Computed values

CoRuGa2 (space group Fm-3m) / r²SCAN / average volume per atom 13 A^3/atom
silver tetrathioarsenate (Ag3AsS4) (space group Pmn21, no. 31) / r2SCANh / calculated Eg (direct) 1.56 eV / density 4.83 g/cm^3 / energy above the convex hull of competing phases -7 meV per atom